Simulation summary

fcc Pt(110)/cubic InSb(110) contact / r²SCAN+rVV10 with HSE06 band edges (remark: this method failed a lab check: a barrier's change between two metals on one substrate) / n-SBH: -0.15 eV / p-SBH: 0.24 eV
ScPt3 in contact with β-Ga2O3(100) / r²SCAN with HSE06 band edges (remark: this method failed its lab check) / n-SBH: 1.06 eV / p-SBH: 3.12 eV
Ag(111) coating on fluorite-type PbF2(111) / r²SCAN+rVV10 with HSE06 band edges / n-SBH: 2.26 eV
orthorhombic perovskite SrRuO3(100)/cubic GaN(110) contact / r²SCAN+rVV10 with HSE06 band edges (remark: this method failed a lab check: a barrier's change between two metals on one substrate) / n-SBH: 1.71 eV / p-SBH: 1.30 eV
NiAl in contact with 4H-SiC(0001) / r²SCAN with HSE06 band edges (remark: this method failed its lab check) / n-SBH: 1.27 eV / p-SBH: 1.87 eV [experimental value: NiAl on SiC (6H): Schottky barrier for holes = 1.37 eV (p-type, I-V)]
V3Si in contact with Si(100), with segregated Zr / r²SCAN with HSE06 band edges (remark: this method failed its lab check) / n-SBH: 0.38 eV / p-SBH: 0.74 eV
LaGa2 in contact with O-terminated diamond(110) / r²SCAN with HSE06 band edges (remark: this method failed its lab check) / n-SBH: 3.71 eV / p-SBH: 1.58 eV
tetragonal BaNb7O9(001)/orthorhombic BaTiO3(100) contact / r²SCAN+rVV10 with HSE06 band edges (remark: this method failed a lab check: a barrier's change between two metals on one substrate) / n-SBH: 0.39 eV / p-SBH: 3.13 eV
ScIn3 on AlGaN2(0001) / r²SCAN with HSE06 band edges (remark: this method failed its lab check) / n-SBH: 1.79 eV / p-SBH: 2.39 eV
ML ZrSe3 on an Os(10-10) electrode / r²SCAN+rVV10 with HSE06 band edges (remark: the sheet didn't stay whole; this method failed a lab check: a barrier's change between two contacts, against spectra) / n-SBH: 0.267 eV / p-SBH: 0.956 eV
Hf2Si in contact with Si(100), with segregated Ba / r²SCAN with HSE06 band edges (remark: this method failed its lab check) / n-SBH: 0.37 eV / p-SBH: 0.75 eV
Re on GaP(110) / r²SCAN with HSE06 band edges (remark: this method failed a lab check: a barrier's change between two contacts on one III–V crystal; this method failed a lab check: a barrier's change between two nitrides or other such compounds on Si or Ge) / n-SBH: 0.99 eV / p-SBH: 1.24 eV
WRh3 in contact with AlGaN2(0001) / r²SCAN with HSE06 band edges (remark: this method failed its lab check) / n-SBH: 2.38 eV / p-SBH: 1.80 eV
CoSn2 in contact with AlN(0001) / r²SCAN with HSE06 band edges (remark: this method failed its lab check) / n-SBH: 1.58 eV / p-SBH: 4.02 eV
ErS in contact with 6H-SiC(0001) / r²SCAN with HSE06 band edges (remark: this method failed its lab check; 4f levels left out) / n-SBH: 0.94 eV / p-SBH: 1.96 eV
Pnma Co2Si(100) on Fm-3m Cs2SnCl6(100) / r²SCAN+rVV10 with HSE06 band edges (remark: this method failed a lab check: a barrier's change between two metals on one substrate) / n-SBH: 0.56 eV / p-SBH: 3.36 eV
P_Si substitutional impurity at the NiSi2(111)∥Si(111) interface, type-B orientation, incorporated dose: 1.95x10^14 at/cm2 / r2SCAN meta-GGA (remark: a lone dopant may differ; an idealized interface; this method failed its lab check) / electron Schottky barrier height: 0.11 eV / SBH for holes: 0.67 eV
PtSb in contact with 6H-SiC(000-1) / r²SCAN with HSE06 band edges (remark: this method failed its lab check) / n-SBH: 0.84 eV / p-SBH: 2.07 eV
ScSi in contact with Si(100), with segregated Sb / r²SCAN with HSE06 band edges (remark: this method failed its lab check) / n-SBH: 0.23 eV / p-SBH: 0.89 eV
AuCu3 in contact with F-terminated diamond(110) / r²SCAN with HSE06 band edges (remark: this method failed its lab check) / n-SBH: 1.24 eV / p-SBH: 4.05 eV
amorphous Si0.8Dy0.2O1.9 in contact with 4H-SiC / r²SCAN with hybrid band edges (remark: a learned potential made the glass; this method failed a lab check: barrier for electrons; 4f levels left out) / CBM of Si0.8Dy0.2O1.9 relative to 4H-SiC: 2.249 eV
amorphous Ti0.9Ga0.1O1.95 in contact with GaN / r²SCAN with hybrid band edges (remark: a learned potential made the glass; this method failed a lab check: barrier for electrons) / CBM of Ti0.9Ga0.1O1.95 relative to GaN: 0.733 eV
ML GaS on a Ti(10-11) electrode / r²SCAN+rVV10 with HSE06 band edges (remark: the sheet didn't stay whole; this method failed a lab check: a barrier's change between two contacts, against spectra) / n-SBH: 1.631 eV / p-SBH: 1.644 eV
RuO2 in contact with β-Ga2O3(100) / r²SCAN with HSE06 band edges (remark: this method failed its lab check) / n-SBH: 1.38 eV / p-SBH: 2.81 eV